Computed values

## polar orthorhombic (Pca21) HfO2 with Mg on 3.12% of the cation sites and W on 3.12% of the cation sites, stress-free, one quasi-random Hf30MgWO64 cell
DFT-r2SCAN results
remark: not checked against measurements
Hill bulk modulus: 205 GPa
Hill shear modulus: 112 GPa

## HCO on CO/Ir(111) at a precoverage of 3.9 CO/nm², cell cross-section 1.03 nm^2
rev-vdW-DF2 results
net Bader charge on the adsorbate: -0.25 e
work function change on adsorption: -0.18 eV
highest harmonic wavenumber of the adsorbate: 2897 cm-1